Computed values

ThB2O5 (C2/c)
functional: r²SCAN
rms displacement along one axis at 0 K (Th): 0.028 Å
rms displacement along one axis at 0 K (B): 0.055 Å
rms displacement along one axis at 0 K (O): 0.065 Å

nitratine (NaNO3) (R-3c)
functional: r²SCAN
rms displacement along one axis at 0 K (Na): 0.069 Å
rms displacement along one axis at 0 K (N): 0.060 Å
rms displacement along one axis at 0 K (O): 0.076 Å

monoclinic Ti6Sr2O13 (C2/m, #12)
functional: r²SCAN+U
rms displacement along one axis at 0 K (Sr): 0.048 Å
rms displacement along one axis at 0 K (Ti): 0.039 Å
rms displacement along one axis at 0 K (O): 0.058 Å

Be2Ge2AsP3 (C2)
functional: r²SCAN
rms displacement along one axis at 0 K (Be): 0.066 Å
rms displacement along one axis at 0 K (Ge): 0.039 Å
rms displacement along one axis at 0 K (As): 0.039 Å
rms displacement along one axis at 0 K (P): 0.046 Å

rhombohedral La4Ge3S12 (R3c, #161)
functional: r²SCAN
rms displacement along one axis at 0 K (La): 0.041 Å
rms displacement along one axis at 0 K (Ge): 0.041 Å
rms displacement along one axis at 0 K (S): 0.055 Å

rock-salt InP (Fm-3m)
functional: r²SCAN
rms displacement along one axis at 0 K (In): 0.041 Å
rms displacement along one axis at 0 K (P): 0.058 Å

hexagonal CoNa6Se4 (P63mc, #186)
functional: r²SCAN
rms displacement along one axis at 0 K (Na): 0.075 Å
rms displacement along one axis at 0 K (Co): 0.048 Å
rms displacement along one axis at 0 K (Se): 0.049 Å

monoclinic TaTmSr2O6 (P21/c, #14)
functional: r²SCAN
rms displacement along one axis at 0 K (Sr): 0.041 Å
rms displacement along one axis at 0 K (Tm): 0.028 Å
rms displacement along one axis at 0 K (Ta): 0.026 Å
rms displacement along one axis at 0 K (O): 0.059 Å

monoclinic Sr2LiSiO4F (P21/m, #11)
functional: r²SCAN
rms displacement along one axis at 0 K (Li): 0.082 Å
rms displacement along one axis at 0 K (Sr): 0.041 Å
rms displacement along one axis at 0 K (Si): 0.041 Å
rms displacement along one axis at 0 K (O): 0.064 Å
rms displacement along one axis at 0 K (F): 0.066 Å

SrPdO3 (Cmcm)
functional: r²SCAN
rms displacement along one axis at 0 K (Sr): 0.037 Å
rms displacement along one axis at 0 K (Pd): 0.029 Å
rms displacement along one axis at 0 K (O): 0.053 Å

monoclinic PtFeSr2O6 (P21/c, #14)
functional: r²SCAN+U
rms displacement along one axis at 0 K (Sr): 0.041 Å
rms displacement along one axis at 0 K (Fe): 0.039 Å
rms displacement along one axis at 0 K (Pt): 0.025 Å
rms displacement along one axis at 0 K (O): 0.060 Å

trigonal Ba2H3Br (P-3m1, #164)
functional: r²SCAN
rms displacement along one axis at 0 K (Ba): 0.041 Å
rms displacement along one axis at 0 K (H): 0.157 Å
rms displacement along one axis at 0 K (Br): 0.053 Å

Rb4CuSi2O7 (P-1)
functional: r²SCAN
rms displacement along one axis at 0 K (Rb): 0.052 Å
rms displacement along one axis at 0 K (Cu): 0.045 Å
rms displacement along one axis at 0 K (Si): 0.046 Å
rms displacement along one axis at 0 K (O): 0.066 Å

orthorhombic ScHoS3 (Pnma, #62)
functional: r²SCAN
rms displacement along one axis at 0 K (Ho): 0.038 Å
rms displacement along one axis at 0 K (Sc): 0.046 Å
rms displacement along one axis at 0 K (S): 0.052 Å

monoclinic Re2La3O10 (C2/m, #12)
functional: r²SCAN
rms displacement along one axis at 0 K (La): 0.035 Å
rms displacement along one axis at 0 K (Re): 0.026 Å
rms displacement along one axis at 0 K (O): 0.057 Å

CaRh2B2 (Fddd)
functional: r²SCAN
rms displacement along one axis at 0 K (Ca): 0.053 Å
rms displacement along one axis at 0 K (Rh): 0.032 Å
rms displacement along one axis at 0 K (B): 0.061 Å

La2YAgS5 (Cmc21)
functional: r²SCAN
rms displacement along one axis at 0 K (Ag): 0.057 Å
rms displacement along one axis at 0 K (La): 0.037 Å
rms displacement along one axis at 0 K (Y): 0.040 Å
rms displacement along one axis at 0 K (S): 0.053 Å

monoclinic Ta3GdO9 (C2/m, #12)
functional: r²SCAN
rms displacement along one axis at 0 K (Gd): 0.032 Å
rms displacement along one axis at 0 K (Ta): 0.026 Å
rms displacement along one axis at 0 K (O): 0.054 Å

monoclinic V4Ga2O9 (C2/c, #15)
functional: r²SCAN+U
rms displacement along one axis at 0 K (Ga): 0.036 Å
rms displacement along one axis at 0 K (V): 0.037 Å
rms displacement along one axis at 0 K (O): 0.052 Å

orthorhombic Sn4CaTe5 (Immm, #71)
functional: r²SCAN+rVV10
rms displacement along one axis at 0 K (Ca): 0.055 Å
rms displacement along one axis at 0 K (Sn): 0.048 Å
rms displacement along one axis at 0 K (Te): 0.041 Å

tetragonal Cu3Si (I4/mmm, #139)
functional: r²SCAN
rms displacement along one axis at 0 K (Cu): 0.043 Å
rms displacement along one axis at 0 K (Si): 0.051 Å

Ba3NF3 (P21/m)
functional: r²SCAN
rms displacement along one axis at 0 K (Ba): 0.040 Å
rms displacement along one axis at 0 K (N): 0.075 Å
rms displacement along one axis at 0 K (F): 0.072 Å

CsPaF6 (R-3)
functional: r²SCAN
rms displacement along one axis at 0 K (Cs): 0.051 Å
rms displacement along one axis at 0 K (Pa): 0.041 Å
rms displacement along one axis at 0 K (F): 0.082 Å

triclinic NiZnP2O7 (P-1, #2)
functional: r²SCAN+U
rms displacement along one axis at 0 K (Zn): 0.044 Å
rms displacement along one axis at 0 K (Ni): 0.041 Å
rms displacement along one axis at 0 K (P): 0.039 Å
rms displacement along one axis at 0 K (O): 0.055 Å

monoclinic TaGaO4 (C2/m, #12)
functional: r²SCAN
rms displacement along one axis at 0 K (Ga): 0.037 Å
rms displacement along one axis at 0 K (Ta): 0.027 Å
rms displacement along one axis at 0 K (O): 0.056 Å

orthorhombic CuBi2KS4 (Cmc21, #36)
functional: r²SCAN
rms displacement along one axis at 0 K (K): 0.067 Å
rms displacement along one axis at 0 K (Bi): 0.038 Å
rms displacement along one axis at 0 K (Cu): 0.059 Å
rms displacement along one axis at 0 K (S): 0.058 Å

Ni2TiO4 (Fd-3m)
functional: r²SCAN+U
rms displacement along one axis at 0 K (Ni): 0.038 Å
rms displacement along one axis at 0 K (Ti): 0.037 Å
rms displacement along one axis at 0 K (O): 0.054 Å

tetragonal AlZnBS4 (I-4, #82)
functional: r²SCAN
rms displacement along one axis at 0 K (Zn): 0.046 Å
rms displacement along one axis at 0 K (Al): 0.050 Å
rms displacement along one axis at 0 K (B): 0.058 Å
rms displacement along one axis at 0 K (S): 0.050 Å

orthorhombic Tl2MnF5·H2O (Cmcm, #63)
functional: r²SCAN+U+rVV10
rms displacement along one axis at 0 K (Tl): 0.044 Å
rms displacement along one axis at 0 K (Mn): 0.044 Å
rms displacement along one axis at 0 K (O): 0.079 Å
rms displacement along one axis at 0 K (H): 0.141 Å
rms displacement along one axis at 0 K (F): 0.073 Å

monoclinic GeS (P21/m, #11)
functional: r²SCAN+rVV10
rms displacement along one axis at 0 K (Ge): 0.048 Å
rms displacement along one axis at 0 K (S): 0.055 Å

orthorhombic HNO3XeF2 (Pnma, #62)
functional: r²SCAN+rVV10
rms displacement along one axis at 0 K (Xe): 0.047 Å
rms displacement along one axis at 0 K (N): 0.065 Å
rms displacement along one axis at 0 K (H): 0.135 Å
rms displacement along one axis at 0 K (O): 0.082 Å
rms displacement along one axis at 0 K (F): 0.077 Å

hexagonal MnScGe (P-62m, #189)
functional: r²SCAN
rms displacement along one axis at 0 K (Sc): 0.046 Å
rms displacement along one axis at 0 K (Mn): 0.044 Å
rms displacement along one axis at 0 K (Ge): 0.040 Å